| formula | system | theory | remark | quadrupole coupling C_Q of ¹⁷O [MHz] |
|---|---|---|---|---|
| low-density non-crystalline InGaZnO₄ (mass density 5.53 g/cm³) | O atom (bonded to 1 In, 1 Ga and 1 Zn; 3.76 Å from the defect) at an O vacancy (charge +2; the missing O was bonded to 3 In and 1 Ga; nearest metals Ga at 2.1 Å, In at 2.4 Å, In at 2.4 Å, In at 2.6 Å and In at 3.1 Å) | HSE06 on r²SCAN geometries | such values missed their lab check; a learned potential made the glass | 4.20 |